Simulation summary

amorphous SiO$_2$ with 4.1 OH per 100 Å² of surface, reaction O-H* + AlMe2(OiPr) → O-AlMe2* + iPrOH (AlMe2(OiPr) = isopropoxodimethylaluminium) at a full inhibitor layer of bis(dimethylamino)dimethylsilane (bound by SiMe2(NMe2)2 + H* → SiC4H12N* + C2H7N; 2.1 per nm²), less one molecule per cell,, 1.45 nm² of surface per supercell by r²SCAN+rVV10 (remark: not checked against measurements; one patch of a glass that a learned potential made; the reference layer relaxed to a lower form; the slab has a lower form) → apparent activation energy relative to the separated reactants -0.80 eV, activation barrier from the adsorbed state 0.82 eV, reaction energy with the products still adsorbed, referenced to the separated reactants -1.69 eV, E(separated products) − E(separated reactants) -0.27 eV
amorphous InGaZnO$_4$ cooled from the melt at 3 K/ps, O atom (bonded to 2 In, 1 Ga and 1 Zn at 1.90 to 2.31 Å), defect-free, melt-quenched sample 5 by r²SCAN (remark: such values missed their lab check; a learned potential made the glass; the sign means little, as η is near 1) → ¹⁷O quadrupolar coupling constant C_Q 3.03 MHz, quadrupolar asymmetry parameter η$_Q$ 0.90